First-principles data

| compound | space group | theory | volume [Å³/atom] |
|---|---|---|---|
| Zn₃Hf | Cmcm | r²SCAN | 15.7 |
| Zn₃₁MgO₁₆S₁₆ | C2 | r²SCANh | 15.2 |
| Ti₂ScPN | Cmcm | r²SCAN | 13.5 |
| USnTe4 | Cmc21 | r²SCAN+rVV10 | 34.4 |